First-principles data

compound  system  method  remark  energy change on moving the solute from a substitutional site in bulk RhAl to the segregation site [eV]
Rh-site S at the [1-10] symmetric tilt Σ3 (112) grain boundary in CsCl-type RhAl  solute swapped for a Rh atom 1.4 Å from the plane of the boundary, one per 0.87 nm² of boundary area  r²SCAN  not checked against measurements  -1.40
RhAl(110)/O-terminated α-quartz SiO2(0001) coincidence interface with Ru substituted on Rh sites  solute replacing Rh, d = 3.2 Å from the interface plane, solute density 1/1.25 nm⁻², coincidence cell 10:6, twist 0°, ε(SiO2) = 0.9%, -1.1%  r²SCAN  not checked against measurements; an idealized interface, with no sites tried inside the SiO2; the partner has distorted  0.51